{"formula": "elemental selenium (Se)", "sg": "P3₁21", "case": "+1.2% shear strain between [0001] and [11-20]", "xc": "r²SCAN", "calculated band gap Eg [eV]": 0.6, "expt.": "unstrained Se (P3121): band gap = 1.8 eV (298 K)"}
{"formula": "WCrS2Se2", "sg": "P3m1", "case": "+2.25% shear strain between [11-20] and [0001]", "xc": "GW (G₀W₀@PBEsol)", "calculated band gap Eg [eV]": 0.8}
{"formula": "ordered Na₀.₅Li₀.₅AsF₆", "sg": "R3̄m", "xc": "HSE06@PBE", "calculated smallest direct gap [eV]": 7.257}
{"formula": "YSiGeNbO₈", "sg": "I4̄m2", "xc": "MACE-MPA-0 (machine-learned potential)", "Voigt–Reuss–Hill shear modulus [GPa]": 74.08, "polycrystalline Young's modulus (Hill) [GPa]": 196.9, "C11 [GPa]": 332.9, "C12 [GPa]": 75.81, "C13 [GPa]": 137.2, "C33 [GPa]": 383.4}
{"formula": "magnetite (triiron tetraoxide)", "sg": "Fd3̄m", "xc": "PW91", "DOS within ~0.4 eV of EF [states/eV per atom]": 0.543, "spin polarization near the Fermi level [%]": -58.35, "highest spin magnetic moment among all atomic sites [μB]": 3.445, "expt.": "ordered moment = 4 μB (powder, for Fe, 298 K, A (tetrahedral) site, room temperature uncertain)"}
{"formula": "Hf₅NbC₆", "sg": "C2/m", "xc": "MACE-MPA-0 (machine-learned potential)", "bulk modulus K [GPa]": 293}
{"formula": "LiCu", "sg": "R-3m", "case": "on the lattice of LiZn", "xc": "GGA-PBEsol", "average nearest-neighbor distance [angstrom]": 2.699, "average nearest-neighbor distance at the 12-coordinate Cu site [angstrom]": 2.726}
{"formula": "K₃Cl₂Br", "sg": "P3̄m1", "case": "+2% biaxial strain in the (0001) plane, other dimensions held", "xc": "GGA-PBE", "directional harmonic mean hole mass ⟨1/mh*⟩⁻¹ [m0]": 1.485}
{"formula": "open-framework elemental silicon (Si24)", "case": "-3.6% uniaxial strain along [010]", "xc": "GGA-PBE", "CBM effective mass [m0]": 0.34, "expt.": "unstrained Si (phase not stated): electron mass = 0.19 m_e (smallest effective mass)"}
{"formula": "BaSrZr2O6", "sg": "P4/mmm", "case": "+1% biaxial strain in the (001) plane", "xc": "r²SCAN", "atomic volume [A^3/atom]": 15}
{"formula": "HfWO₅", "sg": "Pm", "case": "at 5 GPa", "xc": "PET-OMat-S (machine-learned potential)", "atomic volume [A^3/atom]": 13}
{"formula": "Li4Co3OF8", "sg": "Cm", "case": "-2% biaxial strain in the (100) plane", "xc": "r²SCAN", "cell length a [angstrom]": 9.733, "cell parameter along the b axis [angstrom]": 2.764, "c-axis lattice parameter [angstrom]": 11.06, "volumetric mass density [g cm⁻³]": 4.238, "average nearest-neighbor distance [angstrom]": 1.971, "shortest F–neighbor distance in the first coordination shell [angstrom]": 1.918}
{"formula": "rocksalt titanium(III) nitride", "case": "+2% biaxial strain in the (001) plane", "xc": "GGA-PBE", "DOS within ~0.2 eV of EF [states/eV per atom]": 0.447, "average Fermi velocity [10⁵ m/s]": 6.735, "E_strain [meV atom⁻¹]": 13.85, "mean in-plane stress (negative in compression) [GPa]": 11.67}
{"formula": "NiZn", "sg": "R3̄m", "case": "started as C2/m", "xc": "WC", "ΔHf [eV atom⁻¹]": -0.2}
{"formula": "PtP₂SnSe₆", "sg": "C2", "xc": "GW (G₀W₀@PBE)", "calculated band gap Eg [eV]": 1.1}
{"formula": "WTiMo₂Te₈", "sg": "Pmm2", "xc": "optB88-vdW", "atomic volume [A^3/atom]": 28}